Calculated properties

ordered LaIr2As0.5P1.5 in P-4m2, no. 115, Si dopant on an As site (SiAs), 1 in every 4 substituted / r²SCAN / lattice parameter a: 4.208 Å / unit-cell edge length c: 9.774 Å / average distance from the impurity site to the 4 nearest atoms: 2.372 Å / volume change per atom: -0.471 %
Ca2ZnNAs in P4/mmm, no. 123, P dopant on an As site (PAs), P doping level: 25% / LDA / density of electronic states g(E) within roughly 0.4 eV on either side of the Fermi level: 0.111 states/eV per atom